Computed values

- BaHfSe3 in Cmcm, (001) surface, 7.8 Å film: BEEF-vdW (remark: doubtful: it includes the strain energy of another functional's geometry) γ_surf 0.44 J m⁻²
- tetragonal Ta4VGe3 (tantalum vanadium germanide) in I4/mcm, No. 140, (101) face, 11.1 Å film: DFT (r2SCAN) γ_surf 2.02 J m⁻²